gas-phase dissociative ionization e⁻ + BCl3(OMe2) → BCl2(OMe2)⁺ + Cl + 2 e⁻ by ωB97M-V//ωB97X-D3(BJ) (remark: not checked against measurements) → thermochemical threshold energy at 0 K 10.12 eV
oxygen vacancy near the a-Al2O3/a-InGaZn4O7 interface, site in the amorphous Al2O3 film, 4.1 Å off interface 1, CN = 3 (Al) by r2SCAN (remark: one site in one model; one charge is only metastable; the defect moves or rebonds away from this site; not converged with the cell's size; a lower structure may be missing; the same calculation in HSE06 missed its lab check) → transition level above valence band of amorphous InGaZn4O7 (+2/+1) 3.81 eV, transition level above valence band of amorphous InGaZn4O7 (+2/0) 2.97 eV
electron-attachment-induced cleavage of vapor-phase CH2F2 into neutral CH2F and the atomic fluorine anion by r²SCAN-D4//ωB97X-D3(BJ) (remark: not checked against measurements) → thermochemical threshold energy at 0 K 1.65 eV
diamond cubic Si [Fd-3m], Ge on Si's site next to interstitial Si, charge +1, spin 1/2, about Cs symmetry, nucleus: Si with 4 Si at 2.35 to 2.37 Å, 4.47 Å from the atom with the most spin by DD-PBE0 on HSE06 geometries (remark: this charge is never the stable one; the isotropic part lacks core polarization) → isotropic ²⁹Si hyperfine coupling a -59.4 MHz, axial ²⁹Si hyperfine coupling b (A∥ = a + 2b) -2.01 MHz
a-In-Zn-O (cation ratio In:Zn = 1:3), O atom (bonded to 1 In and 3 Zn at 2.00 to 2.12 Å), melt-quench model no. 4, without defects by r²SCAN with semicore states (remark: such values missed their lab check; a learned potential made the glass; the sign means little, as η is near 1) → quadrupole coupling C_Q of ¹⁷O 1.34 MHz
hydroxylated m-ZrO2(-111) with 4.5 bridging OH/nm², tetrakis(dimethylamido)hafnium adsorbed on a full inhibitor layer of (dimethylamino)trimethylsilane (bound by SiMe3(NMe2) + H* → SiC3H9* + C2H7N; 3.0 per nm²), less one molecule per cell,, lateral cell area: 1.33 nm² by optB88-vdW//r²SCAN+rVV10 (remark: not checked against measurements; includes a rearrangement of the surface) → molecular adsorption energy (negative if bound) -0.95 eV
AuCu3-type Tl3La, r²SCAN geometry by PBEsol + Boltzmann transport with a constant mean free path (remark: the same calculation in r2SCAN missed its lab check; the mean Hall coefficient's sign depends on the scattering that is assumed) → ordinary weak-field Hall coefficient at 295 K (negative if electron-like) 1.06 ×10⁻¹⁰ m³/C
aqueous cleavage of the Hf-O bond of Hf(OH)3-OTi(OH)3 (a cluster model of doped or mixed HfO2) by HF2⁻, 3 additional explicit water molecules, 1 M etchant, pathway in which the metal first binds the incoming group by PBE0-D3(BJ)/SMD//B3LYP-D4 (remark: this method missed its lab check; includes the metal's uptake of water; the metal may hold too few waters; forms with a further bridge, which can be much lower, were left out) → Gibbs energy of the fourth transition state relative to the separated reactants (Hf-O breaks, 25 °C) -44.1 kJ/mol, Gibbs energy of the product complex relative to the separated reactants (25 °C) -74.8 kJ/mol
amorphous In-Ga oxide (In:Ga = 1:2), O atom (bonded to 3 Ga; 2.50 Å from the defect) at an O vacancy holding two H (charge 0; as two H on metals; the missing O was bonded to 4 Ga; nearest metals Ga at 1.6 Å, Ga at 2.1 Å, Ga at 2.3 Å, Ga at 2.3 Å and Ga at 3.2 Å) by HSE06 on r²SCAN geometries (remark: such values missed their lab check; a learned potential made the glass) → quadrupole coupling C_Q of ¹⁷O 6.19 MHz
CH3CH2CH2CH3 adsorbed on the (131) surface of C54-phase TiSi2 with mixed Si/Ti termination (lattice parameters a < b < c) by rev-vdW-DF2 → longest C-C bond length within the adsorbate 1.54 Å
Cl_O defect in a-In-Ga-O (In/Ga = 1/1), n-type limit (E_F at the CBM), chemical potentials set by ½Cl2 and ½O2, original first shell of the O site: Ga at 2.02 Å, In at 2.09, 2.17 and 2.33 Å by r2SCAN (remark: a learned potential made the glass; not checked against measurements; one site in one model; the ion has left its site, so it's more like an interstitial near a neutral vacancy) → formation energy (charge -1) 2.89 eV
beta-silicon nitride, Mg_i, defect charge +2, conc. 1E20 cm-3, temp. 300 K, relaxation-time approx., w/o free-carrier scattering by HSE06 (partly with r²SCAN force constants) + T-matrix and Boltzmann transport (remark: the same calculation in r2SCAN missed its lab check on dopants that give free carriers; the defect's scattering is probably a little low; this method makes the pure crystal's conductivity far too high; rough, as an atom is too loosely held to be harmonic) → phonon frequency (below which 50% of the heat is carried) 4.5 THz, phonon mean free path (below which 50% of the heat is carried) 260 nm
wurtzite Al0.83Sc0.17N with 2.08% Lu on the cation sublattice, zero pressure, one Al39Sc8LuN48 SQS, single-domain state by r2SCAN (remark: not checked against measurements) → elastic constant C11 343 GPa, elastic constant C12 141 GPa, elastic constant C13 123 GPa, elastic constant C33 281 GPa, elastic constant C44 106 GPa
Si(nPr)Cl3 adsorbed on Si0.5Ge0.5(100)-(2×1), with one H on each dimer atom, molecular adsorption, coverage 0.82 nm⁻² by r²SCAN+rVV10 (remark: one random arrangement of the alloy) → net Bader charge on the adsorbate -0.03 e, vacuum level shift on adsorption -0.16 eV
gaseous IrO2F⁻, doublet, anion of: fluorodioxoiridium by ωB97X-D3(BJ) → zero-point energy 0.194 eV
NiSi2, (335) surface, fluorite structure, unreconstructed, terrace ending in a whole Si-Ni-Si layer, vicinal to (111), third lowest-energy edge termination in PBEsol at midway chemical potentials, whose least coordinated atom is Ni with 4 neighbours, with 1 fewer Si atom per period than the crystal and its terraces would have by RPBE on rescaled PBEsol geometries (remark: not checked against measurements) → surface energy (chemical potentials midway between the pure elements' limits) 1.10 J/m2
amorphous InGaZnO4 of low density (4.75 g/cm³), O atom (bonded to 1 In and 2 Ga; 2.97 Å from the defect) at an O vacancy (charge 0; the missing O was bonded to 1 In and 2 Zn; nearest metals In at 2.0 Å, Zn at 2.2 Å, Zn at 2.6 Å, Ga at 3.1 Å and Ga at 3.3 Å) by r2SCAN (remark: not checked against measurements; a learned potential made the glass; includes a lasting rearrangement of the glass; with the core hole its sign may differ) → initial-state O 1s binding-energy shift (relative to its element's mean in the defect-free film) -0.03 eV, initial-state O 1s binding-energy shift (relative to the same atom without the defect) 0.14 eV
bare Mo(110), reaction HfCpCl3 → C5H4Cl3Hf* + H* (by C-H scission; HfCpCl3 = trichloro(cyclopentadienyl)hafnium), 1.12 nm² cell by RPBE//r²SCAN+rVV10 (remark: not checked against measurements; other bonds change too) → reaction energy (from the separated reactants to the adsorbed products, with the surface annealed) -0.75 eV
dissociative electron ionisation of an isolated SnFBr2 molecule into SnFBr⁺, atomic bromine and 2 outgoing electrons by PBE0-D3(BJ)//ωB97X-D3(BJ) (remark: not checked against measurements) → thermochemical threshold energy at 0 K 11.40 eV
decomposition of adsorbed CC(O)CHC(C)O to adsorbed CHC(C)O and adsorbed CCO on the Rh(211) surface by rev-vdW-DF2 (remark: not checked against measurements) → reaction energy (each species adsorbed separately) 0.15 eV
InF3(01-12), ligand transfer F* + Hacac → acac* + HF, which hands acac to a top In atom (originally bonded to 6 F), 1.17 nm² cell by RPBE//r²SCAN+rVV10 (remark: r2SCAN+rVV10 missed its lab check on barriers; the barrier may be largely the molecule's release from another site) → activation barrier (from the adsorbed state) 0.40 eV, transition-state energy (relative to the separated reactants) 0.75 eV, reverse barrier (from the adsorbed products) 0.25 eV
gas-phase reaction HfCpCl3 + SiF(OH)(OSiH3)2 → Hf(OSiF(OSiH3)2)Cl3 + CpH, second reactant: a molecular model of a silanol beside a fluoride; surface modeled: silica by r²SCAN-D4//ωB97X-D3(BJ) (remark: not checked against measurements; another of the model's groups binds in the highest saddle, which may lie too low) → activation enthalpy at 298 K (from separated reactants, singlet path) 36.4 kJ/mol
an O vacancy near the interface of amorphous Al2O3 on amorphous InGa3Zn2O8, 0.7 Å into the amorphous Al2O3 from interface 1, total charge 0, reaction: the O vacancy + H2 → 2 H on its cations by r2SCAN (remark: one path at one site in one model; the reactants have a lower arrangement; only H's modes are counted; not checked against measurements) → zero-point correction to the forward barrier (with hydrogen) -0.023 eV, zero-point correction to the forward barrier (with deuterium) -0.016 eV, zero-point correction to the reverse barrier (with hydrogen) -0.049 eV, zero-point correction to the reverse barrier (with deuterium) -0.035 eV, zero-point correction to the reaction energy (with hydrogen) 0.026 eV, zero-point correction to the reaction energy (with deuterium) 0.019 eV
an isolated pair of neutral B and Zn atoms, lowest electronic state found, spin-unrestricted by scalar-relativistic PBE0 (remark: unlike r2SCAN's) → net number of unpaired spins (1.6 Å apart) 1